Calculated properties

gas-phase reaction HfCp2Cl2 + NH3 → HfCpCl2(NH2) + CpH
functional: ωB97M(2)//PBE0-D3(BJ)
remark: not checked against measurements
heat of reaction at 298 K (ΔH, negative if exothermic): 80.2 kJ mol⁻¹

gas-phase silyl group transfer between NbF₅ and SiH₄ producing Nb(SiH₃)F₄ and HF
functional: PBE0-D3(BJ)//ωB97X-D3(BJ)
remark: not checked against measurements
heat of reaction ΔH at 298 K: 146.7 kJ mol⁻¹

ligand-exchange pathway from RhF₆ + Al(CH₃)₃ to Rh(CH₃)F₅ + Al(CH₃)₂F in the gas phase
functional: PBE0-D3(BJ)//ωB97X-D3(BJ)
remark: not checked against measurements; a species has a lower, rearranged form; a species is a high-lying quartet, not what would really form
heat of reaction ΔH at 298 K: -261.0 kJ mol⁻¹

gas-phase reaction TeMe2 + NH3 → TeMe(NH2) + CH4
functional: PBE0-D3(BJ)
remark: not checked against measurements
heat of reaction at 298 K (ΔH, negative if exothermic): 13.1 kJ mol⁻¹
ΔS of reaction at T = 298 K and p = 1 bar: -7 J/(mol K)

gas-phase reaction Zr(NMe2)3(O2CH) → ZrH(NMe2)3 + CO2
functional: PBE0-D3(BJ)
remark: not checked against measurements
heat of reaction at 298 K (ΔH, negative if exothermic): 180.6 kJ mol⁻¹
ΔS of reaction at T = 298 K and p = 1 bar: 140 J/(mol K)

gas-phase reaction Al(N(CH3)2)2(CH3) → Al(N(CH3)2)(CH3) + N(CH3)2
functional: RPBE//PBE0-D3(BJ)
remark: not checked against measurements
ΔH_rxn at 298 K: 312.5 kJ mol⁻¹

gas-phase abstraction Ru(chd)(CO)3 + OH → Ru(cyclo[CH2CHCHCHCHCH])(CO)3 + H2O, chd: 1,3-cyclohexadiene
functional: ωB97M-V//ωB97X-D3(BJ)
remark: this method missed its lab check on transition metals' reaction enthalpies
heat of reaction ΔH at 298 K: -124.6 kJ mol⁻¹
reaction Gibbs energy ΔrG at 100 °C and 1 bar: -134.5 kJ mol⁻¹
reaction Gibbs energy ΔrG at 200 °C and 1 bar: -137.2 kJ mol⁻¹
reaction Gibbs energy ΔrG at 300 °C and 1 bar: -139.8 kJ mol⁻¹
reaction Gibbs energy ΔrG at 400 °C and 1 bar: -142.5 kJ mol⁻¹

gas-phase reaction InMe2(NHiPr) → InHMe2 + HN=CMe2
functional: PBE0-D3(BJ)
remark: not checked against measurements
heat of reaction at 298 K (ΔH, negative if exothermic): 101.5 kJ mol⁻¹
ΔS of reaction at T = 298 K and p = 1 bar: 172 J/(mol K)

ligand-exchange pathway from SiH₂I₂ + BH₃ to SiH₃I + BH₂I in the gas phase
functional: CCSD(T)//ωB97X-D3(BJ)
remark: not checked against measurements
heat of reaction ΔH at 298 K: 0.4 kJ mol⁻¹

gas-phase reaction BCl3 + H2S → BCl2(SH) + HCl
functional: ωB97M-V//PBE0-D3(BJ)
remark: not checked against measurements
heat of reaction at 298 K (ΔH, negative if exothermic): 8.3 kJ mol⁻¹
Gibbs free energy of reaction at 298 K and 1 bar: 8 kJ mol⁻¹
Gibbs free energy of reaction at 500 K and 1 bar: 7 kJ mol⁻¹
Gibbs free energy of reaction at 700 K and 1 bar: 6 kJ mol⁻¹

gas-phase reaction SiH3N(C(CH3)(NCH(CH3)2))(CH(CH3)2) → CH3CH(CH3)NC(CH3)NC(CH3)CH3 + SiH4
functional: optB88-vdW//PBE0-D3(BJ)
remark: not checked against measurements
ΔH_rxn at 298 K: 116.5 kJ mol⁻¹

gas-phase reaction Ru(chd)(CO)2 + Si(CH3)(OSiH3)3 → Ru(Si(OSiH3)3)(CH3)(chd)(CO)2, second reactant: a molecular model of a methyl; surface modeled: a low-k organosilicate; chd: 1,3-cyclohexadiene
functional: ωB97M-V//ωB97X-D3(BJ)
remark: not checked against measurements
heat of reaction ΔH at 298 K: -15.1 kJ mol⁻¹
reaction Gibbs energy ΔrG at 100 °C and 1 bar: 63.3 kJ mol⁻¹
reaction Gibbs energy ΔrG at 200 °C and 1 bar: 84.6 kJ mol⁻¹
reaction Gibbs energy ΔrG at 300 °C and 1 bar: 105.8 kJ mol⁻¹
reaction Gibbs energy ΔrG at 400 °C and 1 bar: 126.9 kJ mol⁻¹

gas-phase reaction RuCl3 + SiH4 → RuHCl2 + SiH3Cl
functional: r2SCAN-D4//PBE0-D3(BJ)
remark: not checked against measurements
heat of reaction at 298 K (ΔH, negative if exothermic): -46.6 kJ mol⁻¹

gas-phase reaction Zr(NHtBu)(NMe2)3 → Zr(NH2)(NMe2)3 + Me2C=CH2
functional: ωB97M(2)//PBE0-D3(BJ)
remark: not checked against measurements
heat of reaction at 298 K (ΔH, negative if exothermic): 73.9 kJ mol⁻¹

gas-phase reaction RuOF3 → RuOF2 + F
functional: PBE0-D3(BJ)
remark: not checked against measurements; a ground state's spin is unsure
ΔH_rxn at 298 K: 298.4 kJ mol⁻¹
molar reaction entropy at 298 K, 1 bar: 119 J/(mol K)

the gas-phase reaction SiMe3(NHSiMe3) + HF → SiMe2F(NHSiMe3) + CH4
functional: PBE0-D3(BJ)
heat of reaction at 298 K (ΔH, negative if exothermic): -152.4 kJ mol⁻¹
ΔS of reaction at T = 298 K and p = 1 bar: 1 J/(mol K)

the gas-phase reaction HfCp(NMe2)3 + NH3 → HfCp(NH2)(NMe2)2 + HNMe2
functional: PBE0-D3(BJ)
remark: not checked against measurements
heat of reaction at 298 K (ΔH, negative if exothermic): 1.0 kJ mol⁻¹
ΔS of reaction at T = 298 K and p = 1 bar: 25 J/(mol K)

the gas-phase reaction C6H5NH2 + Si(OCH3)(OSiH3)3 → CH3OH + Si(OSiH3)3(NHC6H5), second reactant: a molecular model of a methoxy group; surface modeled: silica
functional: PBE0-D3(BJ)//ωB97X-D3(BJ)
remark: not checked against measurements
heat of reaction ΔH at 298 K: 35.8 kJ mol⁻¹

gas-phase reaction Ti(N(CH3)2)2Cl2 → TiH(N(CH3)2)Cl2 + CH3NCH2
functional: r2SCAN-D4//PBE0-D3(BJ)
remark: not checked against measurements
ΔH_rxn at 298 K: 232.9 kJ mol⁻¹

gas-phase reaction WOCl₄ + SiH₃N(CH₃)₂ → WO(N(CH₃)₂)Cl₃ + SiH₃Cl
functional: PBE0-D3(BJ)//ωB97X-D3(BJ)
remark: not checked against measurements
heat of reaction ΔH at 298 K: -67.3 kJ mol⁻¹

gas-phase reaction dmbd → CH3C(CH2)C(CH2)CH2 + H, dmbd: 2,3-dimethylbutadiene
functional: rev-vdW-DF2//PBE0-D3(BJ)
remark: not checked against measurements
ΔH_rxn at 298 K: 373.2 kJ mol⁻¹

gas-phase reaction Al(N(CH3)2)2(iPr-amd) → Al(N(CH3)2)(iPr-amd) + N(CH3)2, iPr-amd: N,N'-diisopropylacetamidinate
functional: PBE0-D3(BJ)
remark: not checked against measurements
ΔH_rxn at 298 K: 375.2 kJ mol⁻¹
molar reaction entropy at 298 K, 1 bar: 200 J/(mol K)

the gas-phase oxidative addition RhH(CO)3 + H2O → RhH2(OH)(CO)3
functional: PBE0-D3(BJ)//ωB97X-D3(BJ)
remark: the same calculation in ωB97M-V missed its lab check on transition metals' reaction enthalpies; a species has a lower, rearranged form
heat of reaction ΔH at 298 K: 89.1 kJ mol⁻¹

the gas-phase reaction CH3C(CH2)NH2 → CH2CCH2 + NH3
functional: PBE0-D3(BJ)
remark: not checked against measurements
ΔH_rxn at 298 K: 143.9 kJ mol⁻¹
molar reaction entropy at 298 K, 1 bar: 138 J/(mol K)